DFT results

## C<sub>2</sub>H<sub>2</sub>N<sub>8</sub>O<sub>3</sub>Pb (space group #15)
r2SCAN+rVV10 results
mean Bader charge (Pb): 1.54 e
mean Bader charge (C): 1.05 e
mean Bader charge (O): -0.85 e
mean Bader charge (N): -0.29 e
mean Bader charge (H): 0.63 e

## Hf2FePd9 (space group P4/mmm)
r2SCAN results
mean Bader charge (Hf): 1.85 e
mean Bader charge (Fe): 0.83 e
mean Bader charge (Pd): -0.50 e

## Sc<sub>4</sub>RhIn<sub>12</sub> (space group #229)
r2SCAN results
mean Bader charge (Sc): 1.41 e
mean Bader charge (Rh): -1.00 e
mean Bader charge (In): -0.39 e

## La<sub>3</sub>Ga<sub>4</sub>Si<sub>4</sub> (space group #12)
r2SCAN results
mean Bader charge (La): 1.43 e
mean Bader charge (Ga): -0.36 e
mean Bader charge (Si): -0.71 e

## K<sub>2</sub>CeHo<sub>2</sub>S<sub>6</sub> (space group #12)
r2SCAN+rVV10 results
mean Bader charge (K): 0.82 e
mean Bader charge (Ce): 1.97 e
mean Bader charge (Ho): 1.96 e
mean Bader charge (S): -1.26 e

## HfPdAuIn (space group #216)
r2SCAN results
mean Bader charge (Hf): 1.77 e
mean Bader charge (Pd): -0.98 e
mean Bader charge (Au): -1.24 e
mean Bader charge (In): 0.44 e

## Pd3AuAl4 (space group R3)
r2SCAN results
mean Bader charge (Pd): -1.77 e
mean Bader charge (Au): -2.03 e
mean Bader charge (Al): 1.83 e

## Na<sub>3</sub>Ca<sub>2</sub>ZrO<sub>6</sub> (space group #12)
r2SCAN results
mean Bader charge (Na): 0.86 e
mean Bader charge (Ca): 1.53 e
mean Bader charge (Zr): 2.58 e
mean Bader charge (O): -1.37 e

## Fe<sub>3</sub>Pu(BO<sub>3</sub>)<sub>4</sub> (space group #5)
r2SCAN+U results
mean Bader charge (Fe): 2.02 e
mean Bader charge (Pu): 2.25 e
mean Bader charge (B): 2.42 e
mean Bader charge (O): -1.50 e

## Mn<sub>4</sub>Pd<sub>4</sub>Pt<sub>5</sub> (space group #87)
r2SCAN results
mean Bader charge (Mn): 1.00 e
mean Bader charge (Pd): -0.27 e
mean Bader charge (Pt): -0.58 e

## Y8CN3S3 (space group R-3m)
r2SCAN results
mean Bader charge (Y): 1.69 e
mean Bader charge (C): -2.29 e
mean Bader charge (N): -2.06 e
mean Bader charge (S): -1.60 e

## Hf<sub>3</sub>Zr<sub>2</sub>TaN<sub>6</sub> (space group #12)
r2SCAN results
mean Bader charge (Hf): 2.12 e
mean Bader charge (Zr): 1.91 e
mean Bader charge (Ta): 1.75 e
mean Bader charge (N): -1.99 e

## VP<sub>2</sub>Se<sub>6</sub> (space group #146)
r2SCAN+rVV10 results
mean Bader charge (V): 1.43 e
mean Bader charge (P): 0.39 e
mean Bader charge (Se): -0.37 e

## YBiIrO<sub>6</sub> (space group #163)
r2SCAN results
mean Bader charge (Y): 2.26 e
mean Bader charge (Bi): 2.08 e
mean Bader charge (Ir): 2.23 e
mean Bader charge (O): -1.10 e

## BaMg6Al3 (space group P21/c)
r2SCAN results
mean Bader charge (Ba): 1.03 e
mean Bader charge (Mg): 0.92 e
mean Bader charge (Al): -2.19 e

## Sr<sub>2</sub>Ag<sub>7</sub> (space group #166)
r2SCAN results
mean Bader charge (Sr): 1.37 e
mean Bader charge (Ag): -0.39 e

## CsHIBr (space group #6)
r2SCAN+rVV10 results
mean Bader charge (Cs): 0.85 e
mean Bader charge (H): 0.20 e
mean Bader charge (I): -0.57 e
mean Bader charge (Br): -0.48 e

## KMgFe<sub>2</sub>Cl<sub>8</sub> (space group #12)
r2SCAN+U+rVV10 results
mean Bader charge (K): 0.89 e
mean Bader charge (Mg): 1.74 e
mean Bader charge (Fe): 1.50 e
mean Bader charge (Cl): -0.71 e

## HI<sub>2</sub> (space group #12)
r2SCAN+rVV10 results
mean Bader charge (H): -0.02 e
mean Bader charge (I): 0.01 e

## Pt<sub>5</sub>Cu<sub>2</sub>Au (space group #55)
r2SCAN results
mean Bader charge (Pt): -0.18 e
mean Bader charge (Cu): 0.50 e
mean Bader charge (Au): -0.11 e

## YPd<sub>3</sub>Cu<sub>2</sub> (space group #191)
r2SCAN results
mean Bader charge (Y): 1.87 e
mean Bader charge (Pd): -0.58 e
mean Bader charge (Cu): -0.06 e

## CaZn2Ti2O7 (space group Imm2)
r2SCAN results
mean Bader charge (Ca): 1.63 e
mean Bader charge (Zn): 1.32 e
mean Bader charge (Ti): 2.28 e
mean Bader charge (O): -1.26 e

## SrLaIn (space group #156)
r2SCAN results
mean Bader charge (Sr): 1.18 e
mean Bader charge (La): 0.96 e
mean Bader charge (In): -2.14 e

## La<sub>6</sub>CuSn<sub>2</sub> (space group #189)
r2SCAN results
mean Bader charge (La): 0.91 e
mean Bader charge (Cu): -1.63 e
mean Bader charge (Sn): -1.92 e

## MgV<sub>4</sub>O<sub>4</sub>(PO<sub>4</sub>)<sub>4</sub> (space group #2)
r2SCAN+U results
mean Bader charge (Mg): 1.77 e
mean Bader charge (V): 2.37 e
mean Bader charge (P): 3.90 e
mean Bader charge (O): -1.34 e

## Mg<sub>3</sub>In<sub>3</sub>Sn<sub>2</sub> (space group #47)
r2SCAN results
mean Bader charge (Mg): 1.45 e
mean Bader charge (In): -0.57 e
mean Bader charge (Sn): -1.32 e

## Cs4SeF2 (space group Cmcm)
r2SCAN+rVV10 results
mean Bader charge (Cs): 0.81 e
mean Bader charge (Se): -1.45 e
mean Bader charge (F): -0.89 e

## Y<sub>5</sub>P<sub>4</sub>Se (space group #12)
r2SCAN results
mean Bader charge (Y): 1.84 e
mean Bader charge (P): -1.93 e
mean Bader charge (Se): -1.47 e

## ScAgZnIn (space group #216)
r2SCAN results
mean Bader charge (Sc): 1.47 e
mean Bader charge (Ag): -0.88 e
mean Bader charge (Zn): -0.50 e
mean Bader charge (In): -0.08 e

## AcOF (space group R-3m)
r2SCAN results
mean Bader charge (Ac): 2.33 e
mean Bader charge (O): -1.46 e
mean Bader charge (F): -0.86 e

## Ni<sub>2</sub>SnS<sub>3</sub> (space group #164)
r2SCAN results
mean Bader charge (Ni): 0.55 e
mean Bader charge (Sn): 0.98 e
mean Bader charge (S): -0.69 e

## HfFeSi<sub>2</sub> (space group #62)
r2SCAN results
mean Bader charge (Hf): 1.58 e
mean Bader charge (Fe): -0.68 e
mean Bader charge (Si): -0.45 e